Calculated properties

tetragonal HfCo₂Si₂ (I4/mmm), after r2SCAN structural relaxation; PBEsol; product ρλ of resistivity and mean free path (constant mean free path, along a) 16.2 ×10⁻¹⁶ Ω m²; product ρλ of resistivity and mean free path (constant mean free path, along c) 8.17 ×10⁻¹⁶ Ω m²; product ρλ of resistivity and mean free path (constant mean free path, from the conductivity's mean over directions) 12.2 ×10⁻¹⁶ Ω m²
a free-standing (011) film of 12 cation layers cut from polar orthorhombic (Pca21) ZrO2, polar axis c, bare, faces named by its polarization as cut; r²SCAN+rVV10 (remark: not checked against measurements; the film left that phase as it relaxed, and what it became depends on the search); effective coordination number in cation layer 1 (counted from the polarization's positive face) 5.6; effective coordination number in cation layer 2 (counted from the polarization's positive face) 6.5; effective coordination number in cation layer 3 (counted from the polarization's positive face) 6.2; effective coordination number in cation layer 4 (counted from the polarization's positive face) 6.4; effective coordination number in cation layer 5 (counted from the polarization's positive face) 6.2; effective coordination number in cation layer 6 (counted from the polarization's positive face) 6.3